Computed values

Calculations on L10 NiZn (uniaxial strain ε = -3% along [100]) with PET-OMat-S (machine-learned potential) yield an E_strain of 4.474 meV/atom and a uniaxial normal stress (compression negative) of -4.151 GPa. With DFT-LDA, we obtain for graphite (C) (P6₃/mmc, hexagonal) ((0001)-plane biaxial strain: +1%) an E_strain of 6.785 meV/atom and a direction-averaged in-plane stress σ_ip (positive for tension) of 12.54 GPa. Calculations on Ba₃HfTi₂O₉ (Pmm2, orthorhombic) (uniaxial strain ε = -0.8% along [010]) with r2SCAN meta-GGA yield an E_strain of 0.786 meV/atom and a uniaxial normal stress (compression negative) of -2.139 GPa. Calculations on O2-LiCoO2 (P63mc) (-0.75% biaxial strain in the (0001) plane) with MACE-MPA-0 (machine-learned potential) yield an E_strain of 1.233 meV/atom and a direction-averaged in-plane stress σ_ip (positive for tension) of -3.114 GPa. Calculations on WCo₂Ni₂Si₇ (R3m, rhombohedral) ((0001)-plane biaxial strain: -0.5%) with SevenNet-l3i5 (machine-learned potential) yield an E_strain of 0.460 meV/atom and a direction-averaged in-plane stress σ_ip (positive for tension) of -1.088 GPa. Calculations on Fe₂Co₂Pd₃Ni (P2/m, monoclinic) ((001)-plane biaxial strain: +0.8%) with EAM (force field) yield an E_strain of 1.499 meV/atom and a direction-averaged in-plane stress σ_ip (positive for tension) of 2.311 GPa. Calculations on ordered Sn₀.₃Si₀.₂Ge₀.₅ (R3m, rhombohedral) (uniaxial strain ε = -0.8% along [0001]) with GFN1-xTB (tight binding) yield an E_strain of 0.477 meV/atom and a uniaxial normal stress (compression negative) of -0.760 GPa. Calculations on Ba₂LaNbO₆ (C2/m, monoclinic) ((010)-plane biaxial strain: +1.5%, cell clamped out of plane) with PET-OMat-S (machine-learned potential) yield an E_strain of 6.229 meV/atom and a direction-averaged in-plane stress σ_ip (positive for tension) of 3.827 GPa. Calculations on LaBiAl₂O₆ (R32, rhombohedral) ((0001)-plane biaxial strain: -1.5%) with PET-OMAD-S (machine-learned potential) yield an E_strain of 6.849 meV/atom and a direction-averaged in-plane stress σ_ip (positive for tension) of -6.697 GPa. With GGA-PBE, we obtain for Ag2S (Cmcm) (+2.4% biaxial strain in the (100) plane, other dimensions held) an E_strain of 4.444 meV/atom and a direction-averaged in-plane stress σ_ip (positive for tension) of 1.168 GPa. Calculations on BaSrCaMgSi₂O₈ (P3m1, trigonal) (uniaxial strain ε = +3% along [0001]) with GGA-PBE yield an E_strain of 6.851 meV/atom and a uniaxial normal stress (compression negative) of 5.484 GPa. With CHGNet 0.3.0 (machine-learned potential), we obtain for thortveitite-type Mg₂As₂O₇ (C2/m, monoclinic) (uniaxial strain ε = +1.6% along [100]) an E_strain of 0.495 meV/atom and a uniaxial normal stress (compression negative) of 0.803 GPa.